a study of an altermagnet's splitting in HSE06 (with r²SCAN+U's k-mesh correction) predicts that CoMnSiO₄ in Cc (remark: from a coarse k-mesh) has a HSE06-calculated average altermagnetic (AM) splitting of opposite-spin bands of 0.044 eV.
PBE predicts that NaLuO₂ in R3̄m has a volumetric mass density of 7.07 g/cc, an energy relative to competing phases of -128 meV/atom and a cohesive energy (E_coh) of 5.65 eV/atom.
r²SCAN+rVV10 predicts that HfCS in P3̄m1 has a volumetric mass density of 7.18 g/cc, a cohesive energy (E_coh) of 6.57 eV/atom and an electronic DOS g(EF) of 0.625 per eV per atom.
r²SCAN+U fit to orders, mean field predicts that alpha-ferric oxide (transition: Néel) has a mean-field Néel temperature T_N from energy mapping of 1023 K.